Calculated properties

formula, system, method, remark, result
a free-standing (001) film of 6 cation layers cut from polar orthorhombic (Pca21) ZrO2, "polar axis c, 1×2 cell, with 2 × (OH⁻ added on the positive face and H⁺ added on the negative face), doped with 1 Y for Zr and 1 interstitial H per 53 Å² cell, dopants in the outermost cation layer at the polarization's negative face", r2SCAN+rVV10, not checked against measurements, energy of solution with bixbyite Y2O3 and H2O as reactants and monoclinic ZrO2 as product -1.571 eV per Y
a free-standing (100) film of 6 cation layers cut from polar orthorhombic (Pca21) HfO2, "polar axis c, 1×2 cell, bare, doped with 1 Y for Hf and 1 interstitial H per 51 Å² cell, dopants in the outermost cation layer", PBEsol on r2SCAN+rVV10 geometries, not checked against measurements; the doped film is only metastable, energy of solution with bixbyite Y2O3 and H2O as reactants and monoclinic HfO2 as product -1.415 eV per Y; vacuum-level offset of the doped film minus that of the undoped film (dopant-side face relative to the opposite face) -1.31 eV
free-standing (101) slab of tetragonal (P42/nmc) Hf0.5Zr0.5O2 with 6 cation layers, "indexed on a 3.6 × 3.6 × 5.2 Å cell, Hf and Zr in alternate planes, bare, doped with 1 Y for Hf and 1 interstitial H per 45 Å² cell, dopants in the outermost cation layer", r2SCAN on r2SCAN+rVV10 geometries, not checked against measurements, energy of solution with bixbyite Y2O3 and H2O as reactants and monoclinic HfO2 as product -1.920 eV per Y; vacuum-level offset of the doped film minus that of the undoped film (dopant-side face relative to the opposite face) -1.33 eV
"a free-standing (111) film of 6 cation layers cut from cubic (fluorite, Fm-3m) CeO2", "1×2 cell, bare, doped with 2 Y for Ce and 1 O vacancy per 102 Å² cell, dopants in the second cation layer", r2SCAN+rVV10, not checked against measurements, solution energy (taking up bixbyite Y2O3 and giving off fluorite CeO2) 0.241 eV per Y; vacuum-level offset of the doped film minus that of the undoped film (dopant-side face relative to the opposite face) -0.42 eV